isolated slab of 10 cation layers cleaved from bulk α-Ga2O3 (corundum, R-3c) along the (11-20) plane, pristine surface, indexed using lattice parameters 5.0, 5.0 and 13.4 Å
functional: one-shot HSE06 on r2SCAN+rVV10 orbitals and geometries
remark: not checked against measurements; the k-mesh can miss a band edge
electron affinity E_vac − EC (bulk EC, avg. of both faces): 4.53 eV

bare Al(111) substrate, ordered monolayer of the phosphonic acid C12H27O3P (R-PO(OH)2 → RPO3H* + ½ H2, R = dodecyl), coverage 4.15 molecules nm⁻², 2 per surface cell
functional: rev-vdW-DF2
remark: not checked against measurements
substrate work function before coating: 4.25 eV